Q: What does rev-vdW-DF2 give for Ag4TeO5 (I4/m)?
A: The D(E) averaged from about 0.2 eV below to about 0.2 eV above E_F is 0.237 states/eV per atom.

Task: estimate the r²SCAN result for Bi5Sn2Sr4 (100) (P2/m, No. 10) (16.0 Å thick film) (remark: doubtful).
Answer: D(E) averaged from about 0.2 eV below to about 0.2 eV above E_F 0.593 states/eV per atom

Task: estimate the WC result for Ba2Ga6PdPt (11-20) (R-3m, No. 166) (13.1 Å thick film) (remark: doubtful: the cells may differ in a second way, such as a distortion that only some of them made, so their differences needn't come from the stated change).
Answer: D(E) averaged from about 0.2 eV below to about 0.2 eV above E_F 0.354 states/eV per atom

Task: estimate the GGA-PBEsol result for NiPt2Ta (100) (Pmmn, No. 59) (6.6 Å thick film).
Answer: D(E) averaged from about 0.2 eV below to about 0.2 eV above E_F 0.480 states/eV per atom

Task: estimate the BEEF-vdW result for B19 PtV (001) (Pmma, No. 51) (19.0 Å thick film).
Answer: D(E) averaged from about 0.2 eV below to about 0.2 eV above E_F 1.143 states/eV per atom

Task: estimate the HSE result for Ag6Pd7 (10-11) (R-3m, No. 166) (13.3 Å thick film).
Answer: D(E) averaged from about 0.2 eV below to about 0.2 eV above E_F 0.417 states/eV per atom

Task: estimate the GGA-PBEsol result for IrLaPtSi2 (100) (P4/nmm, No. 129) (8.4 Å thick film).
Answer: D(E) averaged from about 0.2 eV below to about 0.2 eV above E_F 0.627 states/eV per atom

Q: What does HSE give for the (101) surface of Ti4VGe3 (I4/mcm) (11.1 Å film)?
A: The D(E) averaged from about 0.2 eV below to about 0.2 eV above E_F is 0.463 states/eV per atom.

Task: estimate the GGA-PBEsol result for MoNi2Si3 (R3m, No. 160).
Answer: D(E) averaged from about 0.2 eV below to about 0.2 eV above E_F 0.466 states/eV per atom, VRH shear modulus G 75.89 GPa, Young's modulus (Voigt–Reuss–Hill average) 200.1 GPa, c11 269.8 GPa, c12 126.1 GPa and c13 143.8 GPa

Task: estimate the WC result for CuNiTa (P-6m2, No. 187).
Answer: D(E) averaged from about 0.2 eV below to about 0.2 eV above E_F 0.693 states/eV per atom and Fermi velocity averaged over the Fermi surface 4.473 10⁵ m/s

Task: estimate the GGA-PBEsol result for the (110) surface of Ti2CoZn (P4/mmm) (6.3 Å film).
Answer: D(E) averaged from about 0.2 eV below to about 0.2 eV above E_F 1.030 states/eV per atom, spin polarization around the Fermi energy 13.56 % and largest on-site spin moment 0.813 μ_B

Task: estimate the SCAN+rVV10 result for an ultrathin sheet of BiTi (P4/nmm, No. 129) (1 monolayer).
Answer: D(E) averaged from about 0.2 eV below to about 0.2 eV above E_F 0.691 states/eV per atom

Task: estimate the LDA result for Ca3Zn (100) (Pnma, No. 62) (7.9 Å thick film).
Answer: D(E) averaged from about 0.2 eV below to about 0.2 eV above E_F 0.917 states/eV per atom

Task: estimate the GGA-PBEsol result for IrPtSi2Y (100) (P4/nmm, No. 129) (4.1 Å thick film).
Answer: D(E) averaged from about 0.2 eV below to about 0.2 eV above E_F 0.785 states/eV per atom

Task: estimate the LDA result for Au2InSb (Pmmn, No. 59).
Answer: D(E) averaged from about 0.2 eV below to about 0.2 eV above E_F 0.316 states/eV per atom

Task: estimate the GGA-PBEsol result for L12 NbRu3 (311) (7.0 Å thick film).
Answer: D(E) averaged from about 0.2 eV below to about 0.2 eV above E_F 1.111 states/eV per atom

Q: What does HSE give for Ca3N3W (0001) (P63/m, No. 176) (7.5 Å thick film)?
A: The D(E) averaged from about 0.2 eV below to about 0.2 eV above E_F is 0.216 states/eV per atom.

Q: What does GGA-PBEsol give for Co5FeNi12 (010) (Cmmm, No. 65) (10.5 Å thick film)?
A: The D(E) averaged from about 0.2 eV below to about 0.2 eV above E_F is 1.072 states/eV per atom, the spin polarization around the Fermi energy is -73.52 % and the largest on-site spin moment is 2.655 μ_B.

Q: What does optB86b-vdW give for an ultrathin sheet of Hf2Se4Te2Ti (C2/m, No. 12) (number of layers: 2)?
A: The D(E) averaged from about 0.2 eV below to about 0.2 eV above E_F is 0.271 states/eV per atom.

Task: estimate the HSE result for CrMoTa4 (110) (P4/mmm, No. 123) (6.7 Å thick film).
Answer: D(E) averaged from about 0.2 eV below to about 0.2 eV above E_F 0.761 states/eV per atom

Q: What does r²SCAN give for the (100) surface of BaMnFeP2 (I-4m2) (7.6 Å film)?
A: The D(E) averaged from about 0.2 eV below to about 0.2 eV above E_F is 0.390 states/eV per atom, the spin polarization around the Fermi energy is 52.36 % and the largest on-site spin moment is 3.147 μ_B.

Task: estimate the HISS+SOC result for the (100) surface of SrMgHfPt2 (I-4m2) (6.5 Å film).
Answer: D(E) averaged from about 0.2 eV below to about 0.2 eV above E_F 0.384 states/eV per atom

Task: estimate the r²SCAN result for the (010) surface of Cu4ZnAl (C2/m) (5.2 Å film).
Answer: D(E) averaged from about 0.2 eV below to about 0.2 eV above E_F 0.301 states/eV per atom

Task: estimate the GGA-PBEsol result for Ag3Ga3In (0001) (P63/mmc, No. 194) (7.1 Å thick film) (remark: doubtful).
Answer: D(E) averaged from about 0.2 eV below to about 0.2 eV above E_F 0.409 states/eV per atom

Task: estimate the WC result for the (001) surface of CeTiGe (I4/mmm) (7.9 Å film).
Answer: D(E) averaged from about 0.2 eV below to about 0.2 eV above E_F 3.251 states/eV per atom, spin polarization around the Fermi energy 46.42 % and largest on-site spin moment 0.741 μ_B

Task: estimate the r2SCAN+rVV10+SOC result for an ultrathin sheet of S4SnW (Pmmn, No. 59) (1 monolayer).
Answer: D(E) averaged from about 0.2 eV below to about 0.2 eV above E_F 0.269 states/eV per atom

Task: estimate the GGA-PBEsol result for Ga3Ir2Pd (110) (P4/mmm, No. 123) (6.2 Å thick film).
Answer: D(E) averaged from about 0.2 eV below to about 0.2 eV above E_F 0.564 states/eV per atom

Q: What does mTASK give for AsNb4Ni (101) (P4/mcc, No. 124) (7.8 Å thick film)?
A: The D(E) averaged from about 0.2 eV below to about 0.2 eV above E_F is 0.820 states/eV per atom.

Q: What does r2SCAN+SOC give for the (100) surface of W2B3 (Imm2) (7.6 Å film)?
A: The D(E) averaged from about 0.2 eV below to about 0.2 eV above E_F is 0.307 states/eV per atom.

Q: What does LDA give for PtRh8 (110) (I4/mmm, No. 139) (11.4 Å thick film)?
A: The D(E) averaged from about 0.2 eV below to about 0.2 eV above E_F is 1.518 states/eV per atom.

Task: estimate the vdW-DF-cx result for Ca3GeIn3Pd2 (P-62m, No. 189) (remark: doubtful).
Answer: D(E) averaged from about 0.2 eV below to about 0.2 eV above E_F 0.382 states/eV per atom

Task: estimate the r²SCAN result for CuIr2Nb (I4/mmm, No. 139).
Answer: D(E) averaged from about 0.2 eV below to about 0.2 eV above E_F 0.530 states/eV per atom and Fermi velocity averaged over the Fermi surface 5.333 10⁵ m/s